At the Boltzmann equation in PET-MAD, on a structure that the potential relaxed and DFT didn't level, rhombohedral Li4Sn3O8 (R-3m, No. 166) (temperature: 300) shows a mean frequency-normalised phonon linewidth at room temperature from MLIP-based Boltzmann transport of 19.43 %.
At the Boltzmann equation in PET-MAD, on a structure that the potential relaxed and DFT didn't level, rhombohedral Sb2TeSe2 (R3m, No. 160) (temperature: 300) shows a mean frequency-normalised phonon linewidth at room temperature from MLIP-based Boltzmann transport of 13.34 %.
According to Boltzmann equation in PET-OMat, on a structure that the potential relaxed and DFT didn't, triclinic Mn7(PO4)6 (P-1, No. 2) (temperature: 300) has a mean frequency-normalised phonon linewidth at room temperature from MLIP-based Boltzmann transport of 5.70 %, a coherence fraction κC/κL at room temperature (MLIP, BTE) of 50.87 %, a Γ_4ph/Γ_total of heat-carrying modes (300 K, BTE, ML potential) of 11.6 % and a phonon mean free path at 50% cumulative lattice thermal conductivity at room temperature (BTE, machine-learning potential) of 1.6 nm.
According to Boltzmann equation in PET-OMat, on a structure that the potential relaxed and DFT didn't, In3CrO6 (Ia-3) (temperature: 300) has a mean frequency-normalised phonon linewidth at room temperature from MLIP-based Boltzmann transport of 1.32 %, a coherence fraction κC/κL at room temperature (MLIP, BTE) of 5.12 %, a Γ_4ph/Γ_total of heat-carrying modes (300 K, BTE, ML potential) of 2.2 % and a phonon mean free path at 50% cumulative lattice thermal conductivity at room temperature (BTE, machine-learning potential) of 138.4 nm.
According to Boltzmann equation in PET-MAD, on a structure that the potential relaxed and DFT didn't, Sc2GeSe (I41/amd) (temperature: 300) has a mean frequency-normalised phonon linewidth at room temperature from MLIP-based Boltzmann transport of 0.80 %, a coherence fraction κC/κL at room temperature (MLIP, BTE) of 4.00 %, a Γ_4ph/Γ_total of heat-carrying modes (300 K, BTE, ML potential) of 13.0 % and a phonon mean free path at 50% cumulative lattice thermal conductivity at room temperature (BTE, machine-learning potential) of 22.2 nm.
According to Boltzmann equation in PET-OMat, on a structure that the potential relaxed and DFT didn't, orthorhombic SrV2O5 (Pmmn, No. 59) (temperature: 300) has a mean frequency-normalised phonon linewidth at room temperature from MLIP-based Boltzmann transport of 1.77 %, a coherence fraction κC/κL at room temperature (MLIP, BTE) of 4.72 %, a Γ_4ph/Γ_total of heat-carrying modes (300 K, BTE, ML potential) of 6.6 % and a phonon mean free path at 50% cumulative lattice thermal conductivity at room temperature (BTE, machine-learning potential) of 18.2 nm.
At the Boltzmann equation in PET-MAD, on a structure that the potential relaxed and DFT didn't level, hexagonal YO3H3 (P63/m, No. 176) (temperature: 300) shows a mean frequency-normalised phonon linewidth at room temperature from MLIP-based Boltzmann transport of 69.20 %.
At the Boltzmann equation in PET-OMat, on a structure that the potential relaxed and DFT didn't level, PdIr2F9 (P-1) (temperature: 300) shows a mean frequency-normalised phonon linewidth at room temperature from MLIP-based Boltzmann transport of 3.92 %, a Γ_4ph/Γ_total of heat-carrying modes (300 K, BTE, ML potential) of 11.4 % and a phonon mean free path at 50% cumulative lattice thermal conductivity at room temperature (BTE, machine-learning potential) of 35.8 nm.
At the Boltzmann equation in PET-OMat, on a structure that the potential relaxed and DFT didn't level, MgMn2Rh2O8 (Imm2) (temperature: 300, grain: 20) shows a mean frequency-normalised phonon linewidth at room temperature from MLIP-based Boltzmann transport of 0.98 %, a coherence fraction κC/κL at room temperature (MLIP, BTE) of 1.72 %, a Γ_4ph/Γ_total of heat-carrying modes (300 K, BTE, ML potential) of 2.0 % and a phonon mean free path at 50% cumulative lattice thermal conductivity at room temperature (BTE, machine-learning potential) of 59.6 nm.
According to Boltzmann equation in PET-OMat, on a structure that the potential relaxed and DFT didn't, monoclinic Cu2CoSiO5 (C2/m, No. 12) (temperature: 300) has a mean frequency-normalised phonon linewidth at room temperature from MLIP-based Boltzmann transport of 4.66 %, a coherence fraction κC/κL at room temperature (MLIP, BTE) of 18.17 %, a Γ_4ph/Γ_total of heat-carrying modes (300 K, BTE, ML potential) of 15.0 % and a phonon mean free path at 50% cumulative lattice thermal conductivity at room temperature (BTE, machine-learning potential) of 23.7 nm.
According to Boltzmann equation in PET-OMat, on a structure that the potential relaxed and DFT didn't, wolframite-type MnMoO4 (P2/c, No. 13) (temperature: 300) has a mean frequency-normalised phonon linewidth at room temperature from MLIP-based Boltzmann transport of 2.70 %, a coherence fraction κC/κL at room temperature (MLIP, BTE) of 9.00 %, a Γ_4ph/Γ_total of heat-carrying modes (300 K, BTE, ML potential) of 5.0 % and a phonon mean free path at 50% cumulative lattice thermal conductivity at room temperature (BTE, machine-learning potential) of 10.2 nm.
According to Boltzmann equation in PET-OMat, on a structure that the potential relaxed and DFT didn't, beta-FeMoO4 (C2/m, No. 12) (temperature: 300) has a mean frequency-normalised phonon linewidth at room temperature from MLIP-based Boltzmann transport of 5.83 %, a coherence fraction κC/κL at room temperature (MLIP, BTE) of 31.11 %, a Γ_4ph/Γ_total of heat-carrying modes (300 K, BTE, ML potential) of 18.3 % and a phonon mean free path at 50% cumulative lattice thermal conductivity at room temperature (BTE, machine-learning potential) of 10.4 nm.